monoclinic Sn2SiGeSe6 [P21] was studied in rVV10, where its hole conductivity effective mass (directional harmonic mean) equals 1.058 mₑ, its Hill shear modulus equals 14.11 GPa, its isotropic Young's modulus in the Voigt–Reuss–Hill (VRH) scheme equals 35.54 GPa, its maximum phonon frequency at Γ (simulation cell) equals 405.2 cm^-1, its energy of mixing ΔE_mix (reference states: SnGeSe3 and SnSiSe3, both in space group P21/c) equals -0.014 meV/atom and its Poisson's ratio (Voigt–Reuss–Hill average) equals 0.259.

ZrTiNb2N2 [Pm] was studied in PET-OMat-S (machine-learned potential), where its bulk modulus K equals 198 GPa.

Within r2SCAN, ZrPd2P2 [P-3m1] is found to have a V/N of 16.6 Å³ per atom.

Within PET-OMAD-S (machine-learned potential), tetragonal RhIr2V [P4/mmm] (-1% isotropic strain within the (110) plane) is found to have a softest optical mode frequency at q = 0 (negative if unstable) of 128.4 cm^-1.

monoclinic CaH4O2Br2 [C2/m] was studied in B3LYP, where its computed smallest valence-to-conduction band gap at the same k-point equals 6.231 eV.

Within r2SCAN-L, rhombohedral GaIrMgSr [R3m] is found to have a density of states within about 0.2 eV of the Fermi energy of 0.584 states/eV per atom.

trigonal Bi2CaO6 [P-31m] (-0.5% isotropic strain within the (0001) plane) was studied in MACE-MPA-0 (machine-learned potential) (remark: without LO-TO splitting), where its highest optical phonon frequency at Γ equals 570 cm^-1.

cubic CoFeWSi [F-43m] (in the NbFeCoSi lattice) was studied in WC, where its density of states within about 0.2 eV of the Fermi energy equals 0.980 states/eV per atom, its average band velocity magnitude at EF equals 2.412 10⁵ m/s, its spin polarisation of the electronic states near the Fermi level equals -14.32 % and its largest local magnetic moment (spin contribution) equals 1.264 μB.

cubic MgPt4Ba [F-43m] was studied in HSE12s+SOC, where its V/N equals 19.1 Å³ per atom.

Within rVV10, monoclinic ZrSe2I2 [C2/m] (-1% isotropic strain within the (001) plane) (remark: without LO-TO splitting) is found to have a highest optical phonon frequency at Γ of 293 cm^-1.

Within HSE06, tetragonal Ga2CdZr [P4/mmm] (pressure: 1.5 GPa) is found to have a computed Eg of 0.00 eV.

Within PBEsol, tetragonal ZnMg2SeTe2 [I-4m2] is found to have a CBM effective mass of 0.14 mₑ.

tetragonal AuAgSc [I4mm] was studied in r2SCAN, where its enthalpy of formation equals -0.63 eV/atom.

Within r2SCAN, hexagonal HfYB4 [P6/mmm] (remark: doubtful: two programs disagree under PBEsol) is found to have a c-axis ρe-ph at 300 K of 10.19 μΩ cm.

Within r2SCAN+D3(BJ), triclinic Sb2SnSe5 [P1] (-2.4% (001) biaxial strain, out-of-plane dimension fixed) is found to have a strain energy Es of 3.654 meV/atom and a mean biaxial stress (tension positive) of -0.786 GPa.

Within LDA, MgCd2Sn [P4/mmm] (on the lattice of MgAg2Sn) is found to have a density of states within about 0.2 eV of the Fermi energy of 0.330 states/eV per atom and an average band velocity magnitude at EF of 12.29 10⁵ m/s.